{"formula": "Mo₂GaC MAX phase", "sg": "P6₃/mmc", "case": "neutral N interstitial (Nᵢ), 32 atoms per supercell, pure elements as reference", "xc": "DFT (PBEsol)", "formation enthalpy [eV]": 0.07}
{"formula": "CdZn₅S₄Te₂", "sg": "Cm", "xc": "DFT (PBEsol)", "cell volume per atom [Å³ per atom]": 22.6}